Simulation summary

At the LDA level, the point defect $\mathrm{Zn_{Tl}}$ (site 1 of 2) in Br$_3$RbTl (#148) (1 of 6 replaced) (remark: doubtful: it includes the strain energy of another functional's geometry) shows a substitution energy of -0.37 eV.

At the SevenNet-0 (machine-learned potential) level, the point defect $\mathrm{Sb_{Zn}}$ (site 2 of 2) in willemite (O$_4$SiZn$_2$) (1 of 12 replaced) shows a substitution energy of 2.58 eV.

At the rVV10 level, Ta substituting for Mo (site 3 of 3) in WMo3Se4Te4 (Pmm2) (1 in 6) shows a substitution energy of -0.12 eV.

According to PBEsol, Sb substituting for Te in Pd2MnTe4 (I41/amd) (1 in 16) has a substitution energy of 0.23 eV.

According to HSE06, the point defect $\mathrm{Sn_{Al}}$ in antiperovskite AlCSm$_3$ (1 of 8 replaced) has a substitution energy of -1.80 eV.

According to LDA, Mn substituting for Nb in L12 NbRu3 (Pm-3m) (1 in 8) (remark: doubtful: it includes the strain energy of another functional's geometry) has a substitution energy of 1.29 eV.

At the r2SCAN+D3(BJ) level, the point defect $\mathrm{Sn_{Bi}}$ in Bi$_2$Sb$_2$SeTe$_5$ (#12) (1 of 6 replaced) shows a substitution energy of 0.35 eV.

At the r²SCAN level, Hf substituting for Zr in Zr2GaN (P63/mmc) (1 in 16) shows a substitution energy of 0.10 eV.

At the r²SCAN level, the point defect $\mathrm{O_{F}}$ (2-fold site) in AgF$_4$Pd (#15) (1 of 16 replaced) shows a substitution energy of 1.44 eV.

At the r²SCAN level, the point defect $\mathrm{In_{Si}}$ in Ca$_2$Pt$_6$Si$_3$ (#157) (1 of 9 replaced) shows a substitution energy of 1.34 eV.

According to PBEsol, the point defect $\mathrm{Zn_{Hg}}$ (site 1 of 4) in Cd$_3$Hg$_4$MgTe$_8$ (#6) (1 of 8 replaced) has a substitution energy of -0.45 eV.

At the SOGGA11 level, Pb substituting for Na in Na2Ti6O13 (C2/m) (1 in 4) (remark: doubtful: it includes the strain energy of another functional's geometry) shows a substitution energy of 2.89 eV.

At the r2SCAN+D3(BJ)-ATM+SOC level, Ti substituting for Nb in HfTaNb (P3m1) (1 in 9) (remark: doubtful: it includes the strain energy of another functional's geometry) shows a substitution energy of 0.07 eV.

At the HSE06 level, As substituting for Si in SrIrSi (P213) (1 in 8) shows a substitution energy of -0.51 eV.

At the optB88-vdW level, the point defect $\mathrm{Bi_{Se}}$ (site 3 of 6) in MoNbSe$_6$W (#8) (1 of 18 replaced) (remark: doubtful: it includes the strain energy of another functional's geometry) shows a substitution energy of 2.06 eV.

At the r²SCAN level, the point defect $\mathrm{S_{Se}}$ in CdMg$_2$Se$_4$Zn (#121) (1 of 16 replaced) shows a substitution energy of -0.26 eV.